Computed values

formula, system, functional, result
gaseous CoHCl⁺, "triplet, rearranged, cation of: chlorohydridocobalt", ωB97X-D3(BJ), Co–H distance 2.923 Å; Co–Cl distance 2.336 Å; Cl-Co-H bond angle 25 degrees
gaseous CoH(CO)4, name: tetracarbonylhydridocobalt, ωB97X-D3(BJ), Co–H distance 1.470 Å; shortest center-to-ligand Co-C distance 1.797 Å; longest Co–C distance from the central atom to a ligand 1.809 Å; smallest angle subtended at cobalt by two bonded carbon atoms 99 degrees; ∠(C–Co–C)_max 118 degrees; smallest C–Co–H bond angle 81 degrees